Simulation summary

formula, case, functional, remark, binding energy E_b of the ruthenium 3d5/2 level with respect to the Fermi energy after calibration to one experimental line [eV], E_B(Ru 3d5/2) − E_B(substrate Ru 3d5/2) [eV]
bare Ru(0001), "surface Ru atom (bonded to 9 Ru, and to Cl of the adsorbate; level with the adsorbate-free surface's top heavy atom; one of 6 alike) beside reacted Cl2 (split into 2 × Cl (on Ru)), coverage 0.99 per nm²", PBEsol ΔSCF on r2SCAN+rVV10 geometries, other products may be lower, 279.73, -0.27